tetragonal rutile tin(IV) oxide, Rh dopant on a Sn site, charge 0, spin 1/2, about D2h symmetry, nucleus: Sn with 6 O at 2.05 to 2.10 Å, 3.7 Å from the atom with the most spin, mean of 4 alike by PBEsol on HSE06 geometries (remark: the isotropic part lacks core polarization) -> isotropic ¹¹⁹Sn hyperfine coupling a 44.0 MHz, axial ¹¹⁹Sn hyperfine coupling b (A∥ = a + 2b) 0.85 MHz